Computed values

free-standing (100) slab of nonpolar orthorhombic (Pbcn) ZrO$_2$ with 6 cation layers, reference cell for hkl: 5.0 × 5.6 × 5.2 Å, adsorbate loading per face: 1 HF per 29 Å² by r2SCAN+rVV10 (remark: not checked against measurements; the Pbcn crystal isn't quite a minimum) -> surface excess stress parallel to the cell edge of length 5.18 Å (positive values indicate tension) 1.43 N/m, surface stress perpendicular to the 5.18 Å cell edge (tensile positive) 8.14 N/m, absolute off-diagonal component of the surface stress tensor, with one axis along the 5.18 Å cell edge 0.00 N/m